{"compound": "amorphous indium-zinc oxide (1:3 In:Zn)", "system": "O atom (bonded to 1 In and 3 Zn; 3.51 Å from the defect) (the higher in coupling of 2 such) at an O vacancy (charge +2; the missing O was bonded to 2 In and 2 Zn; nearest metals Zn at 1.8 Å, Zn at 2.4 Å, In at 2.6 Å, Zn at 2.6 Å and In at 2.7 Å)", "method": "r2SCAN", "remark": "such values missed their lab check; a learned potential made the glass", "electric quadrupole coupling constant C_Q of the O-17 nucleus [MHz]": -2.00, "electric-field-gradient (EFG) asymmetry η": 0.57}
{"compound": "amorphous gallium-zinc oxide (1:1 Ga:Zn)", "system": "O atom (bonded to 1 Ga and 2 Zn; 3.65 Å from the defect) at interstitial H (charge -1; as H on metal; nearest metals Ga at 1.6 Å, Zn at 2.4 Å, Ga at 3.0 Å, Ga at 3.2 Å and Zn at 3.3 Å)", "method": "HSE06 on r2SCAN geometries", "remark": "such values missed their lab check; a learned potential made the glass; usually not the lowest form at this charge", "electric quadrupole coupling constant C_Q of the O-17 nucleus [MHz]": 5.26}
{"compound": "amorphous mixed oxide of indium, gallium and zinc in the atomic proportions 4:1:1", "system": "O atom (bonded to 4 In; 2.63 Å from the defect) at interstitial H (charge +1; as a hydroxyl; nearest metals In at 2.4 Å, In at 2.8 Å, In at 2.8 Å, In at 2.9 Å and Ga at 3.0 Å)", "method": "HSE06 on r2SCAN geometries", "remark": "such values missed their lab check; a learned potential made the glass", "electric quadrupole coupling constant C_Q of the O-17 nucleus [MHz]": -1.79}
{"compound": "a-InGaZnO4 model prepared by cooling at 270 K/ps", "system": "O atom (bonded to 1 Ga and 2 Zn; to 2 Ga and 2 Zn without the defect; 3.20 Å from the defect) at interstitial H (charge -1; as H on metal; nearest metals Zn at 1.6 Å, Ga at 2.4 Å, Ga at 2.6 Å, Zn at 3.3 Å and Zn at 3.4 Å)", "method": "r2SCAN", "remark": "such values missed their lab check; a learned potential made the glass; usually not the lowest form at this charge; includes a lasting rearrangement of the glass", "electric quadrupole coupling constant C_Q of the O-17 nucleus [MHz]": -5.12, "electric-field-gradient (EFG) asymmetry η": 0.86}